We ran r2SCAN+rVV10 on the reaction Si-O + HBr → Si-Br + H-O of one molecule with one Si-O bond in fluorosilicate glass (SiOF) with 7% F (modelled as Si36F8O68) (at one 1.62 Å bond picked for a low transition state, with the attacked Si bonded to 1 F and 3 O, and the leaving O to 2 Si at an angle of 133° to the bond, with the molecule beside it, before it reacts) (remark: the glass is a bond-switching model) and found that its net Bader charge of the silicon atom under attack is 3.27 e, its net Bader charge on the departing O is -1.62 e, its QTAIM charge of the molecule's Br atom is -0.13 e and its Bader charge of the transferred hydrogen is 0.17 e.
When Co(CH2CHCH2)(CO)3 adsorbed on Co(0001) is calculated with rev-vdW-DF2 (remark: a ligand is bound by another atom than usual), the adsorption-induced change in zero-point energy is -0.13 eV and the ΔΦ (after minus before adsorption) at one adsorbate per 1.33 nm² is -0.20 eV.
When a Lu–Sn defect pair (LuHf–SnHf) in monoclinic HfO$_{2}$ (charge 0, spin 1/2, about C1 symmetry, nucleus: Sn with 6 O at 2.00 to 2.13 Å, part of the defect, 2.68 Å from the atom with the most spin) is calculated with DD-PBE0 on HSE06 geometries (remark: the isotropic part lacks core polarization), the a$_{iso}$(¹¹⁹Sn) is 105 MHz and the anisotropic ¹¹⁹Sn hyperfine coupling constant b (A∥ = a + 2b) is 6.29 MHz.
We ran BEEF-vdW on rev-vdW-DF2 geometries on an ordered monolayer of the silanetriol C6H7F9O3Si (O-H* + R-Si(OH)3 → O-Si(OH)2R* + H2O, R = 1H,1H,2H,2H-perfluorohexyl) on OH-saturated 4H-SiC(0001), each outermost Si carrying one OH (Γ = 3.49 molecules nm⁻², 2/cell) (remark: not checked against measurements; on the hexagonally stacked one of this polytype's two terraces; the silanes aren't cross-linked) and found that its grafting energy per molecule from the vapour onto the ungrafted surface (favourable when negative) is -0.61 eV.
When the dehydrogenation of the ethyl ligand, Ru(C2H5)Cp(CO)2* → Ru(C2H4)Cp(CO)2* + H*, on Ru(10-15) bearing 4.1 C$_{2}$H$_{5}$ per nm² (in-plane cell area 1.69 nm²) is calculated with harmonic transition-state theory on r2SCAN+rVV10//rev-vdW-DF2 (remark: the same calculation in rev-vdW-DF2 missed its lab check on clean surfaces' barriers; may be too fast, as any rise to the separated fragments isn't counted), the lg(k$_{fwd}$/s⁻¹) at 200 °C is 1.8, the lg(k$_{fwd}$/s⁻¹) at 300 °C is 3.8 and the lg(k$_{fwd}$/s⁻¹) at 400 °C is 5.2.
We ran r2SCAN+rVV10 on the band of the symmetric Mo-C stretch of CH3 bonded to three Mo (one mode per cell) at the reacting site after the step NMe2* → NMe* + CH3* (earlier: NMe2 is adsorbed alone) on adsorbate-free Mo(110) (in-plane cell area of 1.1 nm²) (remark: not checked against measurements; the product may have lower forms) and found that its IR intensity per cell with the field normal to the surface is 0.2 km/mol.
We ran HSE06-D3//r2SCAN+rVV10 on acetic acid adsorbed on Si(111), with one F on each top Si atom (intact molecule, surface coverage 0.87 nm^-2) (remark: not checked against measurements; an idealized termination) and found that its binding energy to the surface (negative if bound) is -0.51 eV.
We ran harmonic transition-state theory on RPBE//rev-vdW-DF2 on decomposition of surface-bound Pt(cyclo-CCHCHCHCH) to adsorbed Pt and adsorbed cyclo-CCHCHCHCH on platinum (111) (remark: the saddle has no imaginary mode on a rigid slab) and found that its lg(k$_{rev}$/s⁻¹) at 300 °C, site-normalised, unit coverages is 11.5.
When the transition state for diffusion of S into the W(100) surface (1.2 S atoms/nm², between its most stable site on the surface and that 2.15 to 4.3 Å deep) is calculated with rev-vdW-DF2 (remark: the saddle leads to a state with a displaced host atom), the largest shift in a host atom's position is 1.74 Å and the host-lattice distortion energy E$_{dist}$ is 4.14 eV.
When intergranular titanium diffusion along the Σ3(111)[1-10] symmetrical tilt boundary in fcc copper is calculated with PBEsol (remark: the same calculation in r2SCAN missed its lab check), the vacancy-mediated migration barrier of substitutional Ti on Cu sites along [1-10], as an Ti–vacancy pair is 0.75 eV and the vacancy-mediated migration barrier of substitutional Ti on Cu sites along [11-2], as an Ti–vacancy pair is 0.75 eV.
When Co at the Zn position (CoZn) in Zn$_{4}$SeS$_{3}$ (No. 215) (atomically ordered alloy) is calculated with r2SCAN with HSE06 band edges (remark: a further charge may be stable; a charge may not be stable; this method missed its lab check), the highest thermodynamically stable charge state is 1 e.
We ran PBEsol on HSE06 geometries on an Al–Ta defect pair (AlSn–TaSn) in cassiterite (SnO$_{2}$) (charge +1, spin 1/2, about Cs symmetry, nucleus: O with 1 Al at 1.93 Å and 2 Sn at 2.10 Å, 2.7 Å from the atom with the most spin, mean of 2 alike) and found that its ¹⁷O hyperfine coupling (A$_{xx}$ + A$_{yy}$ + A$_{zz}$)/3 is -3.83 MHz, its anisotropic part b of the ¹⁷O hyperfine interaction (A∥ = a$_{iso}$ + 2b) is -11.9 MHz, its oxygen-17 quadrupole coupling constant (QCC) is 4.92 MHz and its site spin magnetisation (Voronoi-cell integration) is 0.078 electrons.
When an O atom (of a hydroxyl; neighbours Zn at 1.98 Å (which has 4 O), Ga at 2.04 Å (5 O); H at 0.970 Å; 0.97 Å from the defect) at interstitial H (charge -1; as a hydroxyl; nearest metals Zn at 2.4 Å, Zn at 2.4 Å, Zn at 2.5 Å, Ga at 2.6 Å and Zn at 2.8 Å) in gallium zinc oxide (amorphous, 1 Ga per 5 Zn) is calculated with HSE06 on r2SCAN geometries (remark: such values missed their lab check; a learned potential made the glass; metals trap two of the electrons, and in HSE06 such forms are almost never as stable as charge +1), the ¹⁷O QCC (C_Q) is -7.30 MHz and the asymmetry η$_{Q}$ of the quadrupole coupling tensor is 0.22.
When Ge–Ge bond breaking in Ge(OGeH$_{3}$)(GeH$_{3}$)$_{2}$–GeH$_{3}$ by OH⁻ in aqueous medium, a molecular model of germanium covered by its native oxide (explicit solvation by 3 extra waters, 1 molar etchant, direct channel, not via an adduct) is calculated with LC-ωPBE-D3(BJ)/SMD//B3LYP-D4 (remark: this method missed its lab check), the ΔG$_{RC}$ relative to isolated reactants (T = 25 °C) is 32.3 kJ/mol, the ΔG of TS2 vs. separated reactants (H transfer, 25 °C) is 94.5 kJ/mol and the relative Gibbs energy of the post-reaction complex (25 °C, separated reactants as zero) is 22.1 kJ/mol.
When Ni at the Zr position (NiZr) in monoclinic ZrO$_{2}$ (No. 14) (spin state with total moment 2 μB for defect charge +2 and 1 μB for defect charge +1, metastable form of the defect at charge +2) is calculated with DD-r2SCAN (remark: the same atoms are lower as another defect; such values missed their lab check), the vertical luminescence energy for conduction-band electron capture, initial defect charge +2 is 4.01 eV.
When an O atom (bonded to 2 In and 1 Ga; 2.63 Å from the defect) at an O vacancy (charge 0; the missing O was bonded to 1 In and 2 Ga; nearest metals Ga at 1.6 Å, In at 1.7 Å, Ga at 1.9 Å, Ga at 3.0 Å and Ga at 3.4 Å) in indium gallium oxide (amorphous, 1 In per 2 Ga) is calculated with r2SCAN (remark: such values missed their lab check; a learned potential made the glass), the ¹⁷O QCC (C_Q) is 5.58 MHz and the asymmetry η$_{Q}$ of the quadrupole coupling tensor is 0.66.
When the band of the bend of OH bonded to Ta (mixed with the motion of the slab's own bonds; the 2nd highest in wavenumber of 3 such; 3 modes per cell) at the reacting site before the step Ta-O-H* + HfCl4 → Ta-O-HfCl3* + HCl (earlier: TaCl5 binds at O-H and loses Cl as HCl, then H2O replaces the grafted group's Cl with OH, releasing HCl (four times)) on α-cristobalite SiO2(101) with 4.9 single silanols per nm² (1.6 nm² cell) is calculated with PBEsol (remark: not checked against measurements; less sure, as it couples to atoms that were held; rough, from few k-points), the infrared intensity per cell, sum of the two in-plane polarizations is 370 km/mol.
When the gas-phase DEA channel ZrCl$_{3}$(OAc) + e⁻ → ZrCl$_{3}$⁻ + OAc is calculated with CCSD(T)//ωB97X-D3(BJ) (remark: not checked against measurements; a ground state's spin is unsure), the thermodynamic threshold (T = 0 K) is 3.99 eV.
We ran r2SCAN+rVV10 on polar orthorhombic (Pca21) ZrO2 with La on 3.12% of the cation sites and Cl on 1.56% of the anion sites (stress-free, one quasi-random Zr31LaO63Cl cell, uniform polarization reversal with the polar and spacer layers swapping roles) (remark: this method missed its lab check; another path to the same state is lower; real films switch at far lower fields) and found that its intrinsic coercive field for forward switching, from the steepest slope of the energy path is 13.4 MV/cm and its intrinsic coercive field from max. dE/dP along the path, backward switching is 10.0 MV/cm.
We ran RPBE//r2SCAN+rVV10 on the ligand transfer F* + Zn(CH3)2 → CH3* + ZnF(CH3), which hands CH3 to a top La atom (originally bonded to 9 F) on LaF3(0001) (1.33 nm² cell) (remark: not checked against measurements) and found that its adsorption energy E$_{ads}$ prior to reaction, with negative values for exothermic adsorption is 0.45 eV and its reaction energy to the adsorbed products, referenced to the separated reactants, excluding desorption is 1.75 eV.
When Mn on Ga's site next to a vacancy of Ga in wurtzite GaN (P63mc) (charge +1, spin 2, about C1 symmetry, nucleus: Ga with 4 N at 1.93 to 1.96 Å, 6.11 Å from the atom with the most spin) is calculated with HSE06 (remark: a state with opposed spins is lower; the ground state is unsure), the ⁶⁹Ga quadrupolar coupling constant C$_{Q}$ is 10.8 MHz, the asymmetry of the EFG tensor is 0.12, the site spin magnetisation (Voronoi-cell integration) is -0.004 electrons, the spin-up minus spin-down s occupation in the atom's PAW sphere is -0.006 electrons, the site-projected net spin of p character (PAW sphere) is -0.010 electrons and the d-orbital spin population in the atom's PAW sphere is 0.009 electrons.
We ran HSE06 ΔSCF on r2SCAN geometries on the O atom (of those within 4 Å) whose 1s level changes most at an O vacancy holding one H (charge +1) in indium zinc oxide (amorphous, 1 In per 1 Zn) (remark: not checked against measurements; a learned potential made the glass; without the cell's charged background, about 0.2 eV higher per unit of positive charge; some sites aren't minima in HSE06; some sites include a lasting rearrangement of the glass) and found that its O 1s BE shift vs. the defect-free film's O mean (average of 21 sites) is 0.08 eV, its O 1s core-level binding energy shift relative to the O average in the defect-free film (minimum over 21 sites) is -0.46 eV, its O 1s core-level binding energy shift relative to the O average in the defect-free film (maximum over 21 sites) is 0.39 eV, its mean O 1s binding-energy shift of the 7 sites coordinated by 2 In and 2 Zn, referenced to the mean for O in the defect-free film is 0.06 eV, its mean O 1s binding-energy shift of the 7 sites coordinated by 3 In and 1 Zn, referenced to the mean for O in the defect-free film is 0.23 eV and its mean O 1s binding-energy shift of the 3 sites coordinated by 1 In and 3 Zn, referenced to the mean for O in the defect-free film is 0.14 eV.
When gaseous B2Br4 (name: diboron tetrabromide) is calculated with G0W0@ωB97X-D3(BJ)//ωB97X-D3(BJ), the binding energy of occupied level 1, counted from the highest, with levels of like energy grouped is 10.2 eV, the binding energy of occupied level 2, counted from the highest, with levels of like energy grouped is 11.0 eV, the binding energy of occupied level 3, counted from the highest, with levels of like energy grouped is 11.3 eV, the binding energy of occupied level 4, counted from the highest, with levels of like energy grouped is 11.8 eV, the binding energy of occupied level 5, counted from the highest, with levels of like energy grouped is 12.3 eV and the binding energy of occupied level 6, counted from the highest, with levels of like energy grouped is 13.9 eV.
We ran HSE06-D3//r2SCAN+rVV10 on hydroxylated β-Ga$_{2}$O$_{3}$(010) (5.8 terminal + 5.8 bridging OH per nm²) with adsorbed SiH$_{2}$I$_{2}$ (intact molecule, surface coverage 0.73 nm^-2) (remark: not checked against measurements; at best metastable, as a reacted form is lower in r2SCAN+rVV10) and found that its binding energy to the surface (negative if bound) is -0.83 eV.
When an In atom (bonded to 6 O; to 5 O without the defect; 3.59 Å from the defect) at an O vacancy (charge +2; the missing O was bonded to 1 In and 2 Ga; nearest metals Ga at 1.9 Å, Ga at 2.1 Å, In at 2.4 Å, In at 3.4 Å and In at 3.6 Å) in indium gallium oxide (amorphous, 1 In per 1 Ga) is calculated with LAK on r2SCAN geometries (remark: such values missed their lab check, which had only other elements; a learned potential made the glass), the QCC C_Q for In-115 is -262 MHz.
When a Hf–vacancy defect pair (HfAl–VN) in wurtzite AlN (net magnetization 1 μB (q = -1), 0 μB (q = -2)) is calculated with HSE06, the (1-/2-) charge transition level above the VBM is 4.83 eV and the (1-/2-) charge transition level below the CBM is 0.77 eV.
We ran HSE06 on near-interface In_Si–H complex in SiO$_{2}$/Si(001) model 3 (3.4 Å deep in Si, measured from interface 1) (remark: one site in one model) and found that its total spin magnetic moment (q = 0) is 0.00 μ_B.
We ran RPBE//rev-vdW-DF2 on the reaction IrCl(CO)3* → Ir(CO)3* + Cl* on Ir(111) precovered with 7.8 Si per nm² (1.03 nm² cell) (remark: a bond is so stretched that an adsorbate may be little more than its pieces; it may split as it lands; the surface itself rearranges) and found that its energy barrier for the surface reaction from the adsorbed initial state is 0.00 eV.
We ran HSE06 on WNi$_{4}$ (No. 87) (remark: not checked against measurements; this method has a lower state, which isn't used) and found that its areal ballistic conductance for transport normal to the (001) plane is 0.798 ×10¹⁵ S/m², its areal ballistic conductance for transport normal to the (100) plane is 0.515 ×10¹⁵ S/m², its areal ballistic conductance for transport normal to the (110) plane is 0.517 ×10¹⁵ S/m², its areal ballistic conductance for transport normal to the (101) plane is 0.744 ×10¹⁵ S/m², its areal ballistic conductance for transport normal to the (111) plane is 0.714 ×10¹⁵ S/m² and its orientation-averaged ballistic conductance per unit area is 0.630 ×10¹⁵ S/m².
When an O–Zn defect pair (OP–ZnGa) in zinc-blende GaP (charge -1, spin 1/2, about Cs symmetry, nucleus: Ga with 4 P at 2.35 to 2.37 Å, 3.92 Å from the atom with the most spin, mean of 2 alike) is calculated with DD-PBE0 on HSE06 geometries (remark: this charge is never the stable one; the isotropic part lacks core polarization), the A$_{iso}$(⁶⁹Ga) is 148 MHz and the anisotropic part (A∥ − a$_{iso}$)/2 of the ⁶⁹Ga hyperfine interaction is 5.34 MHz.
When polar orthorhombic (Pca21) ZrO$_{2}$ with Mg on 6.25% of the cation sites and Mo on 6.25% of the cation sites (stress-free, one Zr$_{28}$Mg$_{2}$Mo$_{2}$O$_{64}$ SQS, monodomain, 1 = long axis, 3 = polarization direction with fluorite as the nonpolar reference) is calculated with r2SCAN+rVV10 (remark: not checked against measurements), the stiffness coefficient C11 is 310 GPa, the stiffness coefficient C22 is 357 GPa, the stiffness coefficient C33 is 354 GPa, the stiffness coefficient C23 is 113 GPa, the stiffness coefficient C13 is 84 GPa and the stiffness coefficient C12 is 115 GPa.
When an In atom (bonded to 5 O at 2.08 to 2.31 Å and 1 S at 2.69 Å; bonded to the added S; 1.1 Å into the amorphous HfO2 from the interface) at an O vacancy with added S (charge +2; 2.6 Å into the amorphous HfO2 from the interface) in a stack of a-HfO$_{2}$-coated a-In$_{2}$O$_{3}$ is calculated with HSE06 ΔSCF (remark: atoms' shifts narrowly missed their lab check; one small model of the interface; includes a wider rearrangement of the stack; includes this model's interface dipole), the In 3d CLS vs. mean BE inside defect-free a-In$_{2}$O$_{3}$ is 0.09 eV.